Simulation summary

## S8 Ta4 V1 (P6_3/mmc, no. 194)
r²SCAN results
DOS at EF: 0.32 per eV per atom

## Ga3 H2 V7 (Cmmm, no. 65)
r²SCAN results
DOS at EF: 0.48 per eV per atom

## Ru6 Ta5 Zr1 (P2/m, no. 10)
r²SCAN results
DOS at EF: 0.62 per eV per atom

## Ca1 Pb1 Zn1 (P6_3/mmc, no. 194)
r²SCAN results
DOS at EF: 0.075 per eV per atom

## Sr3Ag4Al2 (C2/m)
r²SCAN results
DOS at EF: 0.54 per eV per atom

## Mn3Ru (Immm)
r²SCAN results
DOS at EF: 0.49 per eV per atom

## In1 La2 Zn3 (Fmmm, no. 69)
r²SCAN results
DOS at EF: 0.68 per eV per atom

## Ni6 Se2 Sn1 (I4mm, no. 107)
r²SCAN results
DOS at EF: 0.50 per eV per atom

## Ni9 Sc2 Sr1 (R-3m, no. 166)
r²SCAN results
DOS at EF: 0.76 per eV per atom

## Ag2 Au6 Pd1 (C2/m, no. 12)
r²SCAN results
DOS at EF: 0.26 per eV per atom

## Rh1 Ru1 Sn1 Y1 (F-43m, no. 216)
r²SCAN results
DOS at EF: 0.11 per eV per atom

## Cu1 Fe4 O20 Sr10 (I4/m, no. 87)
r2SCAN+U results
DOS at EF: 0.065 per eV per atom